ReMg16As7N24 [Pm] by r2SCANh → crystal density 4.14 g cm⁻³